First-principles data

compound	symmetry	system	functional	quadrupole coupling eQVzz/h of ²⁷Al [MHz]	net spin on the atom (in its Voronoi cell) [electrons]
w-AlN	-	point defect P$_{\mathrm{N}}$, charge +1, spin 1/2, about C3v symmetry, nucleus: Al with 4 N at 1.90 to 1.91 Å, 3.1 Å from the atom with the most spin	r²SCAN on HSE06 geometries	1.18	0.001
alpha-Al2O3	R-3c	interstitial O next to interstitial O, charge +2, spin 1, about C1 symmetry, nucleus: Al with 6 O at 1.83 to 2.00 Å, 1.86 Å from the atom with the most spin	r²SCAN on HSE06 geometries	-3.05	-0.005